First-principles data

When defect chalcopyrite Ga2CdS4 (I-4) is calculated with at 0 K, r²SCAN, the largest clamped electro-optic coefficient is 3.51 pm/V, the largest clamped electro-optic figure of merit n³r/ε with ε along the field is 5.00 pm/V and the clamped Pockels figure of merit n³r maximised over direction is 43.5 pm/V. When SrN2 (I4/mmm) is calculated with r²SCAN, the enthalpy of formation is -0.7 eV atom⁻¹. When Hg2Ni2Mg3 (Cmmm) is calculated with r²SCAN+rVV10, the V/N is 17 Å³/atom. When ordered In0.5Ga0.5N (Pmc2_1) is calculated with HSE, the enthalpy of formation is -0.2 eV atom⁻¹. We ran r²SCAN on In2Pd2Sc (P-3m1) and found that its shear modulus G is 44 GPa and its modulus of elasticity is 117 GPa. We ran r²SCAN on ZnNi2Ca2 (Immm) and found that its r2SCAN resistivity of a square wire of width 8 nm at 300 K, including any spin-orbit correction is 19.9 uOhm cm, its electron momentum relaxation time at 300 K (Drude model) is 13.4 fs, its Ziman resistivity ρe-ph at T = 77 K (r²SCAN plus SOC correction, if any) is 3.20 uOhm cm, its r2SCAN plasma frequency is 4.65 eV, its d ln ρe-ph/dT at T = 300 K (r2SCAN, SOC-corrected where applicable) is 0.350 % per K and its ρ_max/ρ_min over directions (r2SCAN, SOC-corrected where applicable) is 1.70. We ran Boltzmann equation in r²SCAN+rVV10, with Be's mass set to 24 on zinc-blende BePo (F-43m) (temperature: 300, mass of: Be, mass: 24.0) and found that its orientation-averaged phonon thermal conductivity at 300 K from the Boltzmann transport equation using r²SCAN and a modified mass for one element is 84.19 W/(m K), its phonon thermal conductivity κph in the highest-κ direction at 300 K, from the Boltzmann equation with r2SCAN and a modified mass for one element is 84.19 W/(m K), its smallest principal component of the lattice thermal conductivity tensor at 300 K from the Boltzmann transport equation with r²SCAN and a modified mass for one element is 84.19 W/(m K), its lattice thermal conductivity anisotropy κ_max/κ_min at 300 K with one element's mass changed (BTE, r2SCAN) is 1.00, its r2SCAN BTE isotope-pure κph at T = 300 K, averaged over directions, with one element assigned a different mass is 84.19 W/(m K) and its mean relative phonon linewidth at 300 K (BTE, r2SCAN, one element's mass changed) is 0.19 %. We ran r²SCAN on Al5Ni2Zr (I4/mmm) and found that its r2SCAN resistivity of a square wire of width 8 nm at 300 K, including any spin-orbit correction is 26.0 uOhm cm, its electron momentum relaxation time at 300 K (Drude model) is 20.4 fs, its Ziman resistivity ρe-ph at T = 77 K (r²SCAN plus SOC correction, if any) is 1.56 uOhm cm, its r2SCAN plasma frequency is 4.20 eV, its d ln ρe-ph/dT at T = 300 K (r2SCAN, SOC-corrected where applicable) is 0.388 % per K and its ρ_max/ρ_min over directions (r2SCAN, SOC-corrected where applicable) is 2.25.